Simulation summary

Al3Ta(110) surface reaction AlH2(N(CH3)3) → AlH2 + N(CH3)3 (Al termination, all species adsorbed) by harmonic transition-state theory on optB88-vdW//rev-vdW-DF2 (remark: the same calculation in rev-vdW-DF2 missed its lab check on barriers) → log10(k1/s⁻¹), forward step, T = 200 °C 6.9, log10(k1/s⁻¹), forward step, T = 300 °C 8.1, log10(k1/s⁻¹), forward step, T = 400 °C 8.9, log10 of the reverse rate constant in s⁻¹ at 300 °C, per site at unit coverages 8.3
elementary step RhCl(PF3)2* → RhCl(PF3)* + PF3* over Rh(111) in the presence of 3.8 preadsorbed NH species per nm², slab cell with a surface area of 1.57 nm² by harmonic transition-state theory on r2SCAN+rVV10//rev-vdW-DF2 (remark: the same calculation in rev-vdW-DF2 missed its lab check on clean surfaces' barriers; it may split as it lands; the slab's lower magnetic state isn't used; may be too fast, as any rise to the separated fragments isn't counted) → log10(k1/s⁻¹), forward step, T = 200 °C 10.8, log10(k1/s⁻¹), forward step, T = 300 °C 11.1, log10(k1/s⁻¹), forward step, T = 400 °C 11.3
dissociation of adsorbed CH3CHCH into adsorbed CH3CCH and adsorbed H on the Ru/Si-terminated (110) surface of CsCl-type RuSi by harmonic transition-state theory on r2SCAN+rVV10//rev-vdW-DF2 (remark: the same calculation in rev-vdW-DF2 missed its lab check on barriers) → log10(k1/s⁻¹), forward step, T = 200 °C 4.6, log10(k1/s⁻¹), forward step, T = 300 °C 6.1, log10(k1/s⁻¹), forward step, T = 400 °C 7.2, log10 of the reverse rate constant in s⁻¹ at 300 °C, per site at unit coverages 9.6
the reaction CH2CHC(CCH)CHC* → CHCHC(CCH)CHC* + H* on Ru(10-15) by harmonic transition-state theory on optB88-vdW//rev-vdW-DF2 (remark: the same calculation in rev-vdW-DF2 missed its lab check on barriers) → log10(k1/s⁻¹), forward step, T = 200 °C 7.5, log10(k1/s⁻¹), forward step, T = 300 °C 8.4, log10(k1/s⁻¹), forward step, T = 400 °C 9.1, log10 of the reverse rate constant in s⁻¹ at 300 °C, per site at unit coverages 7.2
the reaction Ta(CH3O)* + H* → Ta* + CH3OH* on N-terminated ε-TaN(10-11) by harmonic transition-state theory on rev-vdW-DF2 (remark: this method missed its lab check on barriers; only an estimate, as no saddle converged) → 200 °C forward rate constant per site at unit coverages, log10(k/s⁻¹) -21.9, 300 °C forward rate constant per site at unit coverages, log10(k/s⁻¹) -16.0, 400 °C forward rate constant per site at unit coverages, log10(k/s⁻¹) -11.8, log10 of the reverse rate constant in s⁻¹ at 300 °C, per site at unit coverages 5.6
reaction iPr-amd* + HI* → HiPr-amd* + I* on Cu(111), HiPr-amd: N,N'-diisopropylacetamidine, iPr-amd: N,N'-diisopropylacetamidinate by harmonic transition-state theory on RPBE//rev-vdW-DF2 (remark: probably too high; no saddle, as the path falls straight to the products) → 200 °C forward rate constant per site at unit coverages, log10(k/s⁻¹) 11.5, 300 °C forward rate constant per site at unit coverages, log10(k/s⁻¹) 11.7, 400 °C forward rate constant per site at unit coverages, log10(k/s⁻¹) 11.9, log10 of the reverse rate constant in s⁻¹ at 300 °C, per site at unit coverages -3.6
formation of adsorbed atomic Al and adsorbed N(CH3)3 from Al(N(CH3)3)* on W(110) by harmonic transition-state theory on optB88-vdW//rev-vdW-DF2 (remark: the same calculation in rev-vdW-DF2 missed its lab check on barriers; the barrier may be too low, as DFT didn't follow the whole path) → log10(k1/s⁻¹), forward step, T = 200 °C 3.3, log10(k1/s⁻¹), forward step, T = 300 °C 5.0, log10(k1/s⁻¹), forward step, T = 400 °C 6.2, log10 of the reverse rate constant in s⁻¹ at 300 °C, per site at unit coverages 7.8
reaction NH2* + O* → NH* + OH* on Si-terminated tetragonal MoSi2(112) by harmonic transition-state theory on r2SCAN+rVV10//rev-vdW-DF2 (remark: the same calculation in rev-vdW-DF2 missed its lab check on barriers; a much lower path may exist) → 200 °C forward rate constant per site at unit coverages, log10(k/s⁻¹) 0.8, 300 °C forward rate constant per site at unit coverages, log10(k/s⁻¹) 2.7, 400 °C forward rate constant per site at unit coverages, log10(k/s⁻¹) 4.1, log10 of the reverse rate constant in s⁻¹ at 300 °C, per site at unit coverages 2.6
Mo(OH)Cl4(ads) → MoOCl4(ads) + H(ads) on the Mo(321) surface by harmonic transition-state theory on r2SCAN+rVV10//rev-vdW-DF2 (remark: the same calculation in rev-vdW-DF2 missed its lab check on barriers) → log10(k1/s⁻¹), forward step, T = 200 °C 5.5, log10(k1/s⁻¹), forward step, T = 300 °C 6.9, log10(k1/s⁻¹), forward step, T = 400 °C 8.0, log10 of the reverse rate constant in s⁻¹ at 300 °C, per site at unit coverages -3.9
reaction Ti(CH3)2Cp2* → Ti(CH3)Cp2* + CH3* on Si-terminated C49-TiSi2(021) (axes a < c < b) by harmonic transition-state theory on rev-vdW-DF2 (remark: this method missed its lab check on barriers; only an estimate, as no saddle converged) → log10(k1/s⁻¹), forward step, T = 200 °C 8.4, log10(k1/s⁻¹), forward step, T = 300 °C 9.0, log10(k1/s⁻¹), forward step, T = 400 °C 9.4, log10 of the reverse rate constant in s⁻¹ at 300 °C, per site at unit coverages 3.2, log10 of the reaction probability per gas-surface collision at 300 °C 0.0
Al(C2H5)I(ads) → AlI(ads) + C2H5(ads) on Al-terminated theta-CuAl2(001) by harmonic transition-state theory on optB88-vdW//rev-vdW-DF2 (remark: the same calculation in rev-vdW-DF2 missed its lab check on barriers) → log10(k1/s⁻¹), forward step, T = 200 °C 6.5, log10(k1/s⁻¹), forward step, T = 300 °C 7.5, log10(k1/s⁻¹), forward step, T = 400 °C 8.2, log10 of the reverse rate constant in s⁻¹ at 300 °C, per site at unit coverages 9.3
the reaction MoNCl4* + H* → MoNCl3* + HCl* on Mo/N-terminated β-Mo2N(001) by harmonic transition-state theory on rev-vdW-DF2 (remark: this method missed its lab check on barriers; the saddle is only one stage's, and another may be higher; DFT didn't follow the whole path; the saddle is mainly another motion than the bond's breaking) → 200 °C forward rate constant per site at unit coverages, log10(k/s⁻¹) -13.2, 300 °C forward rate constant per site at unit coverages, log10(k/s⁻¹) -8.5, 400 °C forward rate constant per site at unit coverages, log10(k/s⁻¹) -5.2, log10 of the reverse rate constant in s⁻¹ at 300 °C, per site at unit coverages -1.3
the reaction Ir(cyclo[CCHCHCHCH])* → Ir* + cyclo[CCHCHCHCH]* on Ir(111) by harmonic transition-state theory on rev-vdW-DF2 (remark: this method missed its lab check on barriers) → log10(k1/s⁻¹), forward step, T = 200 °C 2.7, log10(k1/s⁻¹), forward step, T = 300 °C 4.5, log10(k1/s⁻¹), forward step, T = 400 °C 5.8, log10 of the reverse rate constant in s⁻¹ at 300 °C, per site at unit coverages 9.4